We ran GGA-PBEsol on ZrNi2Si2 (I4/mmm) (+2.4% biaxial strain in the (001) plane) (remark: without LO-TO splitting) and found that its highest phonon wavenumber at q = 0 (without LO–TO splitting) is 490 cm⁻¹.

When Au3 Dy1 Ga2 (P6/mmm) is calculated with GGA-PBEsol, the cell volume per atom is 19.2 Å^3/atom.

When AlWN3 (Ama2) is calculated with r²SCAN, the conduction-band effective mass is 0.92 m₀.

When C1 N2 Nb2 W1 (Amm2) is calculated with PET-OMat-S (machine-learned potential), the polycrystalline shear modulus in the Voigt-Reuss-Hill approximation is 201.5 GPa, the Young's modulus (Voigt–Reuss–Hill average) is 501.1 GPa, the VRH Poisson's ratio is 0.243, the aggregate compressional wave velocity VP is 7.596 km s⁻¹, the shear sound speed (polycrystalline) is 4.423 km s⁻¹ and the Debye characteristic temperature from elastic data is 656.6 K.